Calculated properties

bare monoclinic HfO2(-111), surface O atom (bonded to 2 Hf, and to Br of the adsorbate; 0.1 Å above the adsorbate-free surface's top heavy atom) beside reacted Br2 (split into Br (on Hf) and Br (on O)), coverage 0.76 per nm² | r2SCAN+rVV10 (remark: other products may be lower) | O–Hf bond length 2.20 Å | O–Br bond length to the adsorbate 1.82 Å